compound; system; theory; result
Si(001)-(2×1):H surface with SB steps of the rebonded type, bare only at the reaction site; reaction SiHCl3(g) → SiHCl2* + Cl* (dissociative adsorption) at two neighbouring rebonded atoms at a step's foot (bare Si and bare Si), 4.73 nm² simulation cell; r²SCAN+rVV10; "zero-point energy correction to the activation energy from the adsorbed state -0.03 eV; ΔZPE of the transition state relative to the separated reactants -0.03 eV; zero-point correction to E_ads before reaction 0.01 eV; ΔE_ZPE of the product state, referenced to the separated reactants 0.02 eV"
α-quartz SiO2(0001) with a geminal silanol density of 9.7 × 10^14 OH/cm²; "etch step (*O)SiF3 + HF(g) → *OH + SiF4(g) (HF breaking the last Si-O back bond; once the site has reacted with 1 HF), in-plane supercell area: 1.44 nm2"; r²SCAN+rVV10; "zero-point correction to the activation barrier from the adsorbed state -0.06 eV; zero-point correction to the apparent activation barrier, measured from the separated reactants 0.02 eV; ΔZPE of adsorption before reaction 0.09 eV; zero-point contribution to the reaction energy with reactants and products both at infinite separation 0.08 eV"